## chalcopyrite lithium aluminum ditelluride
AM05 results
calculated VBM–CBM gap: 2.41 eV

## hexagonal ScAlCO in #186, +0.8% uniaxial strain parallel to [1-100]
DD-RSH-CAM results
calculated smallest direct gap: 3.691 eV